Formula; Space group; Case; Method; Remark; Substitution energy [eV]
Pt2S3Te; P3m1; As substituting for S (site 2 of 3), 1 in 12; PBE+D3(BJ); -; 0.29
monoclinic Ca2Cu3O6Sr; P2/m; F_O (site 1 of 2), substituted fraction x = 1/12; SevenNet-l3i5 (machine-learned potential); -; -1.49
rhombohedral Bi2ITe; R-3m; P_Te, substituted fraction x = 1/8; DFT (LDA); -; 0.89
Li9Al4; P-1; Ga substituting for Al (site 1 of 2), 1 in 8; PBE+D3; doubtful: it includes the strain energy of another functional's geometry; -0.50
chalcopyrite As2SiZn; -; Bi_Si, substituted fraction x = 1/8; PET-OMAD-S (machine-learned potential); -; 1.42
LiH; R-3m; Mn substituting for Li, under -2.4% of biaxial strain in the (111) plane, 1 in 16; PET-OMat-S (machine-learned potential); -; 1.68
rhombohedral C3Nb3Ta; R3m; W_Ta, substituted fraction x = 1/4; MACE-MPA-0 (machine-learned potential); -; 0.74
rhombohedral PbSeSnTe; R3m; Sb_Te, substituted fraction x = 1/7; PET-OMAD-S (machine-learned potential); -; 0.84
CdHgTe2; R3m; In substituting for Hg, 1 in 7; SevenNet-l3i5+D3(BJ) (machine-learned potential); -; -0.33
orthorhombic Mg2Se3Sn; Immm; Ga_Sn, substituted fraction x = 1/5; DFT (LDA); doubtful: it includes the strain energy of another functional's geometry; 0.07
trigonal CNbTa; P3m1; vanadium-for-Nb substitution, substituted fraction x = 1/9; MACE-MPA-0 (machine-learned potential); -; 0.22
hexagonal AuMg3; P63/mmc; Cd_Mg (11-fold site), -0.8% biaxial strain in the (0001) plane, 1/24 doping; DFT (r2SCAN); doubtful: it includes the strain energy of another functional's geometry; 0.06
InGaP2; R3m; Hg substituting for In (site 1 of 2), 1 in 8; MACE-MPA-0 (machine-learned potential); -; 0.73
delta-NTi; -; Ta_Ti, substituted fraction x = 1/16; DFT (PBEsol); doubtful: it includes the strain energy of another functional's geometry; 1.56
AgCuIn2Te4; I-4; Cd substituting for In (site 1 of 2), 1 in 8; DFT (PBE); -; 0.15
W3MoO12; P4; Ta substituting for W (site 3 of 3), 1 in 6; vdW-DF-cx; doubtful: it includes the strain energy of another functional's geometry; -0.55
tetragonal CrN; I4/mmm; O_N, substituted fraction x = 1/16; DFT (PBE); -; -1.93
ScBi2FeO6; R3; Zn substituting for Bi (site 1 of 2), 1 in 6; DFT (PBE); doubtful; 1.30
rhombohedral Ge3N8Zr3; R-3m; O_N (next to 3 Ge and 1 Zr), substituted fraction x = 1/16; WC; doubtful: it includes the strain energy of another functional's geometry; -2.19
monoclinic Al2GaInN4; Pm; Ge_Al (site 2 of 2), substituted fraction x = 1/8; PET-OMat-S (machine-learned potential); -; 3.06
hexagonal Ge3N8Si3; P-6; O_N (next to 3 Ge), substituted fraction x = 1/16; DFT (LDA); doubtful: it includes the strain energy of another functional's geometry; 0.04
zircon-type AsLuO4; -; Mo_As, substituted fraction x = 1/8; DFT (PBE); doubtful: it includes the strain energy of another functional's geometry; -2.19
hexagonal MoSe4W; P-6m2; Ta_W, substituted fraction x = 1/4; SevenNet-0 (machine-learned potential); doubtful: it includes the strain energy of another functional's geometry; -0.55
monoclinic PdPtSi; C2/m; Au_Pd, substituted fraction x = 1/8; DFT (PBEsol); -; 1.21